| Crystal | Symmetry | System | Functional | Remark | Result |
|---|---|---|---|---|---|
| otherwise H-covered Si(001)-2×1 | - | reaction Ge2H5* + H* → GeH2* + GeH4(g) (elimination from an adsorbed fragment; the group's GeH3 leaves with the other site's H, and its Ge atom bonds to that site) at the two atoms of one dimer (Ge-Ge2H5 and Ge-H), 2.36 nm² cell | RPBE//r²SCAN+rVV10 | not checked against measurements; other bonds change too | reaction energy ΔE with the products at infinite separation 1.16 eV; reaction energy to the adsorbed products, before desorption 1.36 eV; gaseous product desorption energy -0.19 eV |
| α-Ga2O3 (R-3c) with Zr on 6.25% of the Ga sites (2.6×10²¹ cm⁻³) | - | periodic array of neutral dopants, at the undoped r2SCAN lattice, no spin-orbit coupling | HSE06 on r²SCAN geometries | not checked against measurements | Fermi energy above the conduction band edge for jellium doping of the pure host to the same electron density 1.926 eV |
| formation of Mo(NH$_{3}$)* and P* from Mo(NH$_{3}$)P* on the Mo/N-terminated β-Mo$_{2}$N(001) slab | - | - | RPBE//rev-vdW-DF2 | this method puts whole depositions too far uphill | ΔE$_{rxn}$ (species adsorbed separately) 0.17 eV |
| niobium arsenide (NbAs) | No. 109 | free-standing 0.69 nm thick (100) film, 4 layers of atoms, upper face decorated with ordered nitrogen adatoms at an areal density of 2.4 nm⁻² | DFT (r2SCAN) | magnetic here, unlike the bulk, perhaps spuriously | vertical distance of nitrogen above the slab's uppermost atom 0.60 Å; shortest N(ads)–Nb interatomic distance 2.02 Å |
| SiOCN glass (H atomic fraction 11%, model stoichiometry Si$_{40}$O$_{40}$N$_{18}$C$_{10}$H$_{14}$) | - | reaction Si-C + HCl → Si-Cl + H-C of one molecule with one Si-C bond, at one 1.98 Å bond picked for a low product, with the attacked Si bonded to 2 O, 1 N and 1 C, and the leaving C to 2 H and 2 Si at angles of 97°, 109° and 140° to the bond, with the molecule beside it, before it reacts | r²SCAN+rVV10 | the glass is a bond-switching model | net charge on the attacked Si by Bader partitioning 3.04 e; partial charge (Bader) on the leaving C -1.33 e; Bader effective charge of the Cl atom originating from the molecule -0.36 e; Bader charge on the transferred H atom 0.36 e |
| amorphous GaZnO_x (Ga/Zn = 2/1) | - | Zn atom (bonded to 3 O; 3.86 Å from the defect) at interstitial H (charge -1; as a hydroxyl; nearest metals Ga at 2.5 Å, Ga at 2.7 Å, Ga at 3.1 Å, Ga at 3.3 Å and Ga at 3.3 Å) | HSE06 on r²SCAN geometries | such values missed their lab check; a learned potential made the glass; metals trap two of the electrons; includes a lasting rearrangement of the glass | electric quadrupole interaction constant C_Q(⁶⁷Zn) 46.7 MHz |
| amorphous InGaO_x (In/Ga = 3/1) | - | O atom (bonded to 3 In; 2.96 Å from the defect) at an O vacancy (charge +2; the missing O was bonded to 3 In and 1 Ga; nearest metals In at 2.1 Å, In at 2.2 Å, In at 2.6 Å, Ga at 2.6 Å and In at 3.6 Å) | DFT (r2SCAN) | such values missed their lab check; a learned potential made the glass | ¹⁷O quadrupolar coupling constant C_Q 5.81 MHz; electric-field-gradient (EFG) asymmetry η 0.60 |
| third transition state in the aqueous cleavage of the Si-N bond of Si(OSiH3)(NH2)2-NHSiH3 (a cluster model of silicon oxynitride) by H3PO4 with H3O⁺ | - | 3 further explicit waters, etchant at 1 mol/L, its parts already together, associative path; at this point: H transfer | B3LYP-D4/C-PCM | - | Si–N distance to the leaving group 1.770 Å; magnitude of the unstable-mode frequency 760 cm-1 |